Computed values

We ran r2SCAN+SOC on Mo2RuPtSi2 (molybdenum ruthenium platinum silicide) (Pmc21) (1/1 superlattice) (remark: doubtful: it includes the strain energy of another functional's geometry) and found that its energy of formation is -0.46 eV per atom. We ran PBEsol on BaPtRuGe2 (barium platinum ruthenium germanide) (I-4m2) and found that its energy of formation is -0.63 eV per atom. When Nb2GaC (P63/mmc) is measured, the density is 7.73 g/cm³. We ran r2SCAN on Nb2GaC (niobium gallium carbide) (R3m) and found that its density is 7.717 g/cm³, its mean distance to the nearest neighbour is 2.343 Å, its lattice constant a is 3.112 Å and its mean distance from Nb to its 3 nearest neighbours is 2.185 Å. We ran vdW-DF on Ti6TlInN2 (titanium thallium indium nitride) (P4/mmm) (1/1 superlattice) and found that its density of states within about 0.4 eV of the Fermi level is 1.077 states/eV per atom. We ran vdW-DF-C09 on PtAuAg2 intermetallic (R-3m) (1/1 superlattice) and found that its volume is 16.3 Å³ per atom. We ran HSE06 on ThSnS3 (thorium tin sulfide) (P21/m) and found that its volume is 25.1 Å³ per atom. We ran TM on ordered Hf0.5Zr0.5B2 (P6/mmm) (1/1 superlattice) and found that its volume is 9.9 Å³ per atom. When ordered InBr0.5Cl0.5 (Pmmm) (3/3 superlattice) is calculated with PBEsol, the volume is 32.6 Å³ per atom. When WRh2Cu (I4/mmm) is calculated with TASK, the density of states within about 0.4 eV of the Fermi level is 0.421 states/eV per atom. We ran rVV10 on CdCN2 (R-3m) and found that its theoretical band gap is 2.09 eV. When Ti4Cu3Ni3 intermetallic (Cmme) (2/2 superlattice) is calculated with MACE-MPA-0 (machine-learned potential), the energy of formation is -0.25 eV per atom. We ran HSE06 on Hf2Ti2Te3Se3 (Pm) (1/1 superlattice) and found that its theoretical band gap is 0.00 eV.